| formula | symmetry | system | functional | remark | result |
|---|---|---|---|---|---|
| monoclinic ZrO2 | P21/c | C on O's site next to a vacancy of O, in its lowest form at each charge | r2SCAN | the supercell may bias an open shell's anisotropy; not checked against measurements | slope of the formation energy with tensile biaxial strain in the (001) plane (charge -1, Fermi level at the valence band top) -78 meV/%; slope of the formation energy with tensile strain under uniaxial stress along [100] (charge -1, Fermi level at the valence band top) -81 meV/% |
| monoclinic hafnium(IV) oxide | P21/c | nitrogen substitutional on oxygen complexed with a fluorine substitutional on oxygen, ground-state configuration in each charge state | r2SCAN | the pair may not be bound; the supercell may bias an open shell's anisotropy; not checked against measurements | slope of the formation energy with tensile biaxial strain in the (001) plane (charge +3, Fermi level at the valence band top) -34 meV/%; slope of the formation energy with tensile strain under uniaxial stress along [100] (charge +3, Fermi level at the valence band top) 49 meV/% |
| beta-gallium sesquioxide | C2/m | lithium substitutional on gallium complexed with a fluorine substitutional on oxygen, ground-state configuration in each charge state | r2SCAN | the supercell may bias an open shell's anisotropy; not checked against measurements | slope of the formation energy with tensile biaxial strain in the (001) plane (charge 0) -52 meV/%; slope of the formation energy with tensile strain under uniaxial stress along [100] (charge 0) -32 meV/% |
| beta-trisilicon tetranitride | - | oxygen substitutional on nitrogen complexed with a magnesium substitutional on silicon, ground-state configuration in each charge state | HSE06 | the supercell may bias an open shell's anisotropy; not checked against measurements | slope of the formation energy with tensile biaxial strain in the (001) plane (charge 0) -224 meV/%; slope of the formation energy with tensile strain under uniaxial stress along [100] (charge 0, minimum over orientations) -79 meV/%; slope of the formation energy with tensile strain under uniaxial stress along [100] (charge 0, maximum over orientations) -54 meV/% |
| hexagonal lanthanum sesquioxide | - | scandium substitutional on lanthanum, ground-state configuration in each charge state | HSE06 | the supercell may bias an open shell's anisotropy; unreliable, as a carrier is only weakly bound; not checked against measurements | slope of the formation energy with tensile biaxial strain in the (001) plane (charge -1, Fermi level at the valence band top) 51 meV/%; slope of the formation energy with tensile strain under uniaxial stress along [100] (charge -1, Fermi level at the valence band top, minimum over orientations) -5 meV/%; slope of the formation energy with tensile strain under uniaxial stress along [100] (charge -1, Fermi level at the valence band top, maximum over orientations) 15 meV/% |
| alpha-aluminum(III) oxide | R-3c | mercury substitutional on aluminum, ground-state configuration in each charge state | DD-r2SCAN | the supercell may bias an open shell's anisotropy; not checked against measurements | slope of the formation energy with tensile biaxial strain in the (001) plane (charge 0) -377 meV/%; slope of the formation energy with tensile strain under uniaxial stress along [100] (charge 0, minimum over orientations) -167 meV/%; slope of the formation energy with tensile strain under uniaxial stress along [100] (charge 0, maximum over orientations) -103 meV/% |
| InGaZnO4 | P2/m | Re on Ga's site, with its cations ordered, in its lowest form at each charge | DD-r2SCAN | the supercell may bias an open shell's anisotropy; not checked against measurements | slope of the formation energy with tensile biaxial strain in the (001) plane (charge +2, Fermi level at the valence band top) 71 meV/%; slope of the formation energy with tensile strain under uniaxial stress along [100] (charge +2, Fermi level at the valence band top) 2 meV/% |
| bixbyite diindium trioxide | Ia-3 | oxygen vacancy defect, ground-state configuration in each charge state | HSE06 | the supercell may bias an open shell's anisotropy; not checked against measurements | slope of the formation energy with tensile biaxial strain in the (001) plane (charge +1, Fermi level at the valence band top, minimum over orientations) -41 meV/%; slope of the formation energy with tensile biaxial strain in the (001) plane (charge +1, Fermi level at the valence band top, maximum over orientations) -37 meV/%; slope of the formation energy with tensile strain under uniaxial stress along [110] (charge +1, Fermi level at the valence band top, minimum over orientations) -34 meV/%; slope of the formation energy with tensile strain under uniaxial stress along [110] (charge +1, Fermi level at the valence band top, maximum over orientations) 7 meV/% |
| cubic scandium sesquioxide | Ia-3 | aluminum substitutional on scandium, ground-state configuration in each charge state | r2SCAN | the supercell may bias an open shell's anisotropy; not checked against measurements | slope of the formation energy with tensile biaxial strain in the (001) plane (charge +1, Fermi level at the valence band top, minimum over orientations) 47 meV/%; slope of the formation energy with tensile biaxial strain in the (001) plane (charge +1, Fermi level at the valence band top, maximum over orientations) 109 meV/%; slope of the formation energy with tensile strain under uniaxial stress along [110] (charge +1, Fermi level at the valence band top, minimum over orientations) 6 meV/%; slope of the formation energy with tensile strain under uniaxial stress along [110] (charge +1, Fermi level at the valence band top, maximum over orientations) 47 meV/% |
| α-quartz SiO2 | P3221 | interstitial O next to interstitial O, in its lowest form at each charge | HSEsol | the supercell may bias an open shell's anisotropy; depends on the cell's size; not checked against measurements | slope of the formation energy with tensile biaxial strain in the (001) plane (charge 0) -173 meV/%; slope of the formation energy with tensile strain under uniaxial stress along [100] (charge 0, minimum over orientations) -109 meV/%; slope of the formation energy with tensile strain under uniaxial stress along [100] (charge 0, maximum over orientations) -40 meV/% |
| alpha-quartz germanium(IV) oxide | P3121 | oxygen vacancy defect complexed with a germanium vacancy defect, ground-state configuration in each charge state | HSE06 | the supercell may bias an open shell's anisotropy; not checked against measurements | slope of the formation energy with tensile biaxial strain in the (001) plane (charge +1, Fermi level at the valence band top) 114 meV/%; slope of the formation energy with tensile strain under uniaxial stress along [100] (charge +1, Fermi level at the valence band top, minimum over orientations) -39 meV/%; slope of the formation energy with tensile strain under uniaxial stress along [100] (charge +1, Fermi level at the valence band top, maximum over orientations) 157 meV/% |
| ZrSiO4 (zirconium(IV) silicate) | I41/amd | silicon vacancy defect complexed with an oxygen vacancy defect, ground-state configuration in each charge state | r2SCAN | the supercell may bias an open shell's anisotropy; not checked against measurements | slope of the formation energy with tensile biaxial strain in the (001) plane (charge -3, Fermi level at the valence band top) -84 meV/%; slope of the formation energy with tensile strain under uniaxial stress along [100] (charge -3, Fermi level at the valence band top, minimum over orientations) -46 meV/%; slope of the formation energy with tensile strain under uniaxial stress along [100] (charge -3, Fermi level at the valence band top, maximum over orientations) -34 meV/% |
| sinoite (disilicon dinitride oxide) | - | iron substitutional on silicon, ground-state configuration in each charge state | DD-r2SCAN | the supercell may bias an open shell's anisotropy; not checked against measurements | slope of the formation energy with tensile biaxial strain in the (001) plane (charge -2, Fermi level at the valence band top) -266 meV/%; slope of the formation energy with tensile strain under uniaxial stress along [100] (charge -2, Fermi level at the valence band top) -156 meV/% |
| cubic yttrium sesquioxide | - | nickel substitutional on yttrium, ground-state configuration in each charge state | HSE06 | the supercell may bias an open shell's anisotropy; not checked against measurements | slope of the formation energy with tensile biaxial strain in the (001) plane (charge 0, minimum over orientations) 79 meV/%; slope of the formation energy with tensile biaxial strain in the (001) plane (charge 0, maximum over orientations) 155 meV/%; slope of the formation energy with tensile strain under uniaxial stress along [110] (charge 0, minimum over orientations) 10 meV/%; slope of the formation energy with tensile strain under uniaxial stress along [110] (charge 0, maximum over orientations) 114 meV/% |
| HfZrO4 | Pc | C on O's site, an ordered alloy, in its lowest form at each charge | r2SCAN | the supercell may bias an open shell's anisotropy; not checked against measurements | slope of the formation energy with tensile biaxial strain in the (001) plane (charge +3, Fermi level at the valence band top) -120 meV/%; slope of the formation energy with tensile strain under uniaxial stress along [100] (charge +3, Fermi level at the valence band top) -37 meV/% |